Computed values

rearranged OH-bearing amorphous InGaZnO4 surface at an adsorbed HF coverage of 1.7 nm⁻², 1.16 nm² surface cell by r²SCAN+rVV10 (remark: a rebuilt layer, which a real surface needn't reach; from a provisional projection; one patch of a glass that a learned potential made) → mean ICOHP of the intact back bonds to Ga, Zn before the modification (surface O bonded to 1 H of the added atoms) -5.47 eV, mean ICOHP of the intact back bonds to Ga, Zn after the modification (surface O bonded to 1 H of the added atoms) -3.57 eV